First-principles data

Na/Sc co-substituted ZnO in the layered hexagonal phase, kept flat, with cation-site fractions of 8.33% and 8.33%, respectively, zero external stress, random alloy modelled by one Zn40Na4Sc4O48 SQS; r2SCAN+rVV10; effective number of nearest neighbors of Zn: 4.4; d_mean(Zn), bond length: 2.028 Å; effective number of nearest neighbors of Na: 4.8; d_mean(Na), bond length: 2.218 Å; effective number of nearest neighbors of Sc: 4.8; d_mean(Sc), bond length: 2.043 Å